DFT results

When NH₃ on Mo(321) with 3.0 preadsorbed (CH₃)₃CN per nm² (supercell area of 1.67 nm²) is calculated with r2SCAN+rVV10//rev-vdW-DF2 (remark: the same calculation in rev-vdW-DF2 missed its lab check on clean surfaces; the layer rearranges into a lower form than its reference; the search may have missed a lower arrangement of the layer), the adsorption energy E_ads (negative = bound) is -1.09 eV.
We ran RPBE-D3//r2SCAN+rVV10 on Hf(NMe2)4 adsorbed on bare tetragonal SrTiO3(001), SrO-ended (intact molecule, surface coverage 0.83 nm^-2) (remark: not checked against measurements; the real surface's reconstruction is left out) and found that its adsorption energy (negative if bound) is -2.73 eV.
When Al(N(CH3)2)(CH3)2 adsorbed on Al-terminated D023-ZrAl3(110) is calculated with RPBE//rev-vdW-DF2 (remark: the same calculation in rev-vdW-DF2 missed its lab check; some starts fell apart, so it may be short-lived), the adsorption energy E_ads (negative = bound) is -0.79 eV and the reaction energy to form it from solid aluminum and gaseous CH₄, NH₃ and H₂ is 2.61 eV.
We ran rev-vdW-DF2 on atomic I adsorbed on Si-terminated MnP-type RhSi(011) (axes b < a < c) precovered with 8.8 Cl per nm² (supercell area of 1.58 nm²) (remark: this method missed its lab check on clean surfaces) and found that its adsorption energy E_ads (negative = bound) is -2.12 eV and its ΔΔE_ads vs. clean surface (positive = weaker binding) is 0.45 eV.
We ran optB88-vdW//rev-vdW-DF2 on Si2Cl6 adsorbed on Si-terminated CoSi2(111) precovered with 2.7 Me-amd per nm² (1.49 nm² cell, Me-amd: N,N'-dimethylacetamidinate) (remark: the same calculation in rev-vdW-DF2 missed its lab check on clean surfaces; the layer has a lower arrangement that the search missed) and found that its adsorption energy E_ads (negative = bound) is -0.79 eV.
We ran RPBE//rev-vdW-DF2 on NO on Rh(111) with 3.0 preadsorbed CH₂CHCH₂ per nm² (supercell area of 1.01 nm²) (remark: the same calculation in rev-vdW-DF2 missed its lab check on clean surfaces) and found that its adsorption energy E_ads (negative = bound) is -1.84 eV and its ΔΔE_ads vs. clean surface (positive = weaker binding) is 0.17 eV.
When I adatom on Si-terminated TaSi₂(101̄2) at an Si precoverage of 15.7 nm⁻² (supercell area of 1.53 nm²) is calculated with optB88-vdW//rev-vdW-DF2 (remark: the same calculation in rev-vdW-DF2 missed its lab check on clean surfaces; the surface itself rearranges; the layer rearranges into a lower form than its reference; the layer is metastable), the adsorption energy E_ads (negative = bound) is -2.51 eV and the ΔΔE_ads vs. clean surface (positive = weaker binding) is 0.24 eV.
We ran optB88-vdW//rev-vdW-DF2 on AlF₂I adsorbed on the (100) facet of NiAl with Al as the terminating layer (remark: the same calculation in rev-vdW-DF2 missed its lab check) and found that its adsorption energy E_ads (negative = bound) is -2.97 eV and its reaction energy to form it from solid aluminum and gaseous HF, HI and H₂ is -6.66 eV.
When ZnEt2 adsorbed on bare Nb(110) (coverage 0.81 per nm², intact) is calculated with rev-vdW-DF2 (remark: the same calculation in r2SCAN+rVV10 missed its lab check; at best metastable, as a reacted form is lower in r2SCAN+rVV10), the adsorption energy (negative if bound) is -1.49 eV.
We ran RPBE//rev-vdW-DF2 on SiH₃N(CH₃)₂ on N(CH₃)₂-covered, Si-terminated NbSi₂(101̄2) (N(CH₃)₂ coverage 3.9 nm⁻²) (supercell area of 1.53 nm²) (remark: the same calculation in rev-vdW-DF2 missed its lab check on clean surfaces; an adsorbed state may be short-lived) and found that its adsorption energy E_ads (negative = bound) is 0.33 eV.
We ran ωB97M-V//r2SCAN+rVV10 on Pt(MeCp)Me3 adsorbed on bare wurtzite ZnO(10-10) (coverage 0.75 per nm², intact) (remark: not checked against measurements; partly dissociated, with a bond stretched by over 18%) and found that its adsorption energy (negative if bound) is -1.26 eV.
When Al(CH3)2Cl adsorbed on Al-terminated γ-TiAl(110) precovered with 17.5 Al per nm² (supercell area of 1.37 nm²) is calculated with rev-vdW-DF2 (remark: this method missed its lab check on clean surfaces; an adsorbed state may be short-lived), the adsorption energy E_ads (negative = bound) is -1.11 eV and the ΔΔE_ads vs. clean surface (positive = weaker binding) is 0.19 eV.
When O3 adsorbed on graphite(0001) (coverage 0.77 per nm², intact) is calculated with rev-vdW-DF2//r2SCAN+rVV10, the adsorption energy (negative if bound) is -0.43 eV.
We ran r2SCAN+rVV10 on CH₄ adsorbed on GaAs(110) with one OH on each top Ga and one H on each top As (intact molecule, surface coverage 0.74 nm^-2) (remark: not checked against measurements; the surface is metastable, as it has a lower form) and found that its adsorption energy (negative if bound) is -0.15 eV.
We ran optB88-vdW//rev-vdW-DF2 on SiHCl3 adsorbed on Si-terminated C54-TiSi2(111) precovered with 3.7 N(CH3)2 per nm² (1.36 nm² cell) (remark: the same calculation in rev-vdW-DF2 missed its lab check on clean surfaces) and found that its adsorption energy E_ads (negative = bound) is -0.53 eV.
We ran rev-vdW-DF2//r2SCAN+rVV10 on Zr(NMe2)4 adsorbed on Ge(100)-(2×1), with one OH and one H on each dimer, and every OH on the same side of the row (intact molecule, surface coverage 0.78 nm^-2) (remark: not checked against measurements; at best metastable, as a reacted form is lower in r2SCAN+rVV10) and found that its adsorption energy (negative if bound) is -1.16 eV.
We ran r2SCAN+rVV10//rev-vdW-DF2 on adsorbed H₂ on Ir(100) (remark: the same calculation in rev-vdW-DF2 missed its lab check; some starts fell apart, so it may be short-lived) and found that its adsorption energy E_ads (negative = bound) is -0.07 eV.
We ran r2SCAN+rVV10 on ZrCp(NMe2)3 adsorbed on amorphous Al2O3 with 7.2 F per nm² (intact molecule, surface coverage 0.45 nm^-2) (remark: not checked against measurements; one small patch, and a learned potential made the glass; the surface is metastable, as it has a lower form; a bond of the surface opens) and found that its adsorption energy (negative if bound) is -2.39 eV.
When Ni(dmap)2 adsorbed on Ni/Si-terminated NiSi(111) precovered with 1.3 dmap per nm² (1.54 nm² cell, dmap: 1-dimethylamino-2-propoxide) is calculated with optB88-vdW//rev-vdW-DF2 (remark: the same calculation in rev-vdW-DF2 missed its lab check on clean surfaces), the adsorption energy E_ads (negative = bound) is -4.67 eV.
When Ti(OiPr)4 adsorbed on bare Si0.5Ge0.5(100), with buckled dimers (p(2×2)) (intact molecule, surface coverage 0.41 nm^-2) is calculated with HSE06-D3//r2SCAN+rVV10 (remark: the same calculation in r2SCAN+rVV10 missed its lab check; one random arrangement of the alloy), the adsorption energy (negative if bound) is -2.74 eV.
We ran RPBE-D3//r2SCAN+rVV10 on F₂ adsorbed on amorphous HfO₂ (F: 6.7 nm⁻²) (intact molecule, surface coverage 0.84 nm^-2) (remark: not checked against measurements; partly dissociated, with a bond stretched by over 18%; one small patch, and a learned potential made the glass; the surface is metastable, as it has a lower form; at best metastable, as a reacted form is lower in r2SCAN+rVV10) and found that its adsorption energy (negative if bound) is -0.30 eV.
We ran r2SCAN+rVV10//rev-vdW-DF2 on AlCl₃ adsorbed on I-precovered (5.7 nm⁻²) Al-terminated Al₃Ta(110) (supercell area of 1.4 nm²) (remark: the same calculation in rev-vdW-DF2 missed its lab check on clean surfaces) and found that its adsorption energy E_ads (negative = bound) is -1.18 eV.
When Al(CH3)3 adsorbed on Ru(0001) precovered with 3.1 Me-amd per nm² (1.59 nm² cell, Me-amd: N,N'-dimethylacetamidinate) is calculated with rev-vdW-DF2 (remark: this method missed its lab check on clean surfaces; a pose with a barely broken bond is lower; an adsorbed state may be short-lived; it may split as it lands), the adsorption energy E_ads (negative = bound) is -0.48 eV.
We ran RPBE-D3//r2SCAN+rVV10 on MeOH adsorbed on GaN(0001), with three Cl for every four top Ga atoms (intact molecule, surface coverage 0.95 nm^-2) (remark: not checked against measurements; the slab has an unscreened polarization field; at best metastable, as a reacted form is lower in r2SCAN+rVV10) and found that its adsorption energy (negative if bound) is -0.26 eV.
We ran r2SCAN+rVV10//rev-vdW-DF2 on Co(CO)₃(NO) adsorbed on the H-precovered (12.8 nm⁻²), Co/Si-terminated CoSi(100) surface (supercell area of 1.17 nm²) (remark: the same calculation in rev-vdW-DF2 missed its lab check on clean surfaces; the layer rearranges into a higher form than its reference, and a lower one may exist; an adsorbed state may be short-lived; it may split as it lands; the slab's lower magnetic state isn't used) and found that its adsorption energy E_ads (negative = bound) is -1.11 eV.
We ran HSE06-D3//r2SCAN+rVV10 on Hhfac (enol tautomer)/clean In₀.₅Ga₀.₅As(110) (intact molecule, surface coverage 0.69 nm^-2) (remark: the same calculation in r2SCAN+rVV10 missed its lab check; the alloy is an ordered stand-in) and found that its adsorption energy (negative if bound) is -1.11 eV.
When hydroxylated β-Ga₂O₃(010) (5.8 terminal + 5.8 bridging OH per nm²) with adsorbed GeH₄ (intact molecule, surface coverage 0.73 nm^-2) is calculated with HSE06-D3//r2SCAN+rVV10 (remark: not checked against measurements), the adsorption energy (negative if bound) is -0.38 eV.
We ran rev-vdW-DF2//r2SCAN+rVV10 on O₂ on the (0001) face of β-Si₃N₄ carrying 6.0 Si–H and 6.0 NH per square nanometre (intact molecule, surface coverage 0.67 nm^-2) (remark: not checked against measurements; at best metastable, as a reacted form is lower in r2SCAN+rVV10; a bond of the surface opens) and found that its adsorption energy (negative if bound) is -1.84 eV.
When B₂H₆ on fluorinated anatase-phase TiO₂(101) with terminal and bridging F densities of 5.2 and 5.2 nm⁻² (intact molecule, surface coverage 0.86 nm^-2) is calculated with RPBE-D3//r2SCAN+rVV10 (remark: not checked against measurements), the adsorption energy (negative if bound) is -0.23 eV.
We ran vdW-DF2 on WF₆ adsorbed on TiN(111) terminated by a complete F layer on the sites of the next N layer (intact molecule, surface coverage 1.08 nm^-2) (remark: not checked against measurements; an idealized termination) and found that its adsorption energy (negative if bound) is -0.42 eV.
When O3 adsorbed on hydroxylated monoclinic ZrO2(001), with 7.5 bridging OH per nm² (coverage 0.93 per nm², intact) is calculated with rev-vdW-DF2//r2SCAN+rVV10 (remark: not checked against measurements), the adsorption energy (negative if bound) is -0.55 eV.
When SiHCl₃ on (CH₃)₃CN-precovered (2.4 nm⁻²) Si-terminated tetragonal MoSi₂(112) (supercell area of 1.65 nm²) is calculated with r2SCAN+rVV10//rev-vdW-DF2 (remark: the same calculation in rev-vdW-DF2 missed its lab check on clean surfaces), the adsorption energy E_ads (negative = bound) is -0.37 eV.